| formula | system | method | remark | lowest removal energy found among the sites, with any ligands supplied by the surface [eV] |
|---|---|---|---|---|
| initially bare Cu(111), after adsorbing 13.7 N per nm² | removal of one surface atom as Cu(g), 0.66 nm² cell | rev-vdW-DF2//r2SCAN+rVV10 | not checked against measurements; a rebuilt layer, which a real surface needn't reach; an upper bound | 3.53 |
| initially unpassivated aluminum (100) surface with fluorine adsorbed to an areal density of 6.3 atoms/nm² | removal of one surface atom as AlF3(g), surface unit cell of 1.27 nm² | rev-vdW-DF2//r2SCAN+rVV10 | not checked against measurements; a rebuilt layer, which a real surface needn't reach; an upper bound | 1.94 |
| rearranged form of fluorinated monoclinic ZrO2(-111), with F, after replacing 1.5 O per nm² by 2 F each | removal of one surface atom as ZrF4(g), 1.33 nm² cell | rev-vdW-DF2//r2SCAN+rVV10 | not checked against measurements; a rebuilt layer, which a real surface needn't reach; an upper bound | 2.04 |
| initially bare amorphous InGaZnO<sub>4</sub> surface after substitution of 2 Cl for each of 6.0 O atoms per nm² | removal of one surface atom as ZnCl2(g), surface unit cell of 1.16 nm² | r2SCAN+rVV10 | not checked against measurements; a rebuilt layer, which a real surface needn't reach; an upper bound; one patch of a glass that a learned potential made | 1.86 |
| initially unpassivated molybdenum (110) surface with bromine adsorbed to an areal density of 1.2 atoms/nm² | removal of one surface atom as Mo(g), surface unit cell of 0.84 nm² | RPBE//r2SCAN+rVV10 | not checked against measurements; an upper bound | 6.73 |
| H-capped Si(100)-(2×1) dimer surface, one H per dimer atom, after F substitution of 1.7 H per square nanometre | removal of one surface atom as SiF(g), surface unit cell of 1.18 nm² | rev-vdW-DF2//r2SCAN+rVV10 | not checked against measurements; an upper bound | 5.76 |
| 1L-MoS<sub>2</sub> after S → O exchange of 11.5 S per nm² | removal of one surface atom as MoO3(g), surface unit cell of 1.40 nm² | HSE06//r2SCAN+rVV10 | not checked against measurements; an upper bound | 9.13 |
| initially bare Pt(111), after adsorbing 15.0 Br per nm² | removal of one surface atom as PtBr4(g), 0.80 nm² cell | RPBE//r2SCAN+rVV10 | not checked against measurements; a rebuilt layer, which a real surface needn't reach; an upper bound | 0.47 |